Calculations on BaPtSi$_{3}$ (space group I4mm) with r2SCAN meta-GGA yield a total e–ph coupling constant of 0.52, a relative contribution of the three lowest phonon branches to λ of 20 %, a superconducting critical temperature T$_{c}$ of 2.0 K, an anisotropic T$_{c}$ of 2.2 K, a McMillan T$_{c}$ of 2.3 K and an Allen–Dynes T$_{c}$ of 2.3 K. In experiments on BaPtSi3 (I4mm), the electron–phonon coupling constant is 0.5 (BaNiSn3 type, by McMillan's formula, assuming mu* = 0.13) and the superconducting temperature is 2.25 K (BaNiSn3 type).
With r2SCAN meta-GGA, we obtain for TaW (space group Fd$\bar{3}$m) a total e–ph coupling constant of 0.40, a relative contribution of the three lowest phonon branches to λ of 40 %, a superconducting critical temperature T$_{c}$ of 0.27 K, an anisotropic T$_{c}$ of 0.32 K, a McMillan T$_{c}$ of 0.33 K and an Allen–Dynes T$_{c}$ of 0.33 K.
With r2SCAN meta-GGA, we obtain for Ca$_{3}$Zn$_{3}$Al (space group Cmcm) a total e–ph coupling constant of 0.34, a relative contribution of the three lowest phonon branches to λ of 12 %, a superconducting critical temperature T$_{c}$ of 0.00 K, an anisotropic T$_{c}$ of 0.00 K, a phonon-enhanced Sommerfeld coefficient of 12 mJ/(K² mol of formula units) and an electronic density of states N(E$_{F}$) for both spin directions of 0.54 per eV per atom.
Calculations on SmIrIn$_{2}$ (space group Cmcm) with r2SCAN meta-GGA yield a total e–ph coupling constant of 0.49, a relative contribution of the three lowest phonon branches to λ of 29 %, a T$_{c}$ (superconducting, no 4f moments) of 0.63 K, a SC transition temperature including gap anisotropy in the absence of 4f moments of 0.71 K, a T$_{c}$ (McMillan, no 4f moments) of 0.73 K and a T$_{c}$ (Allen-Dynes, no 4f moments) of 0.74 K.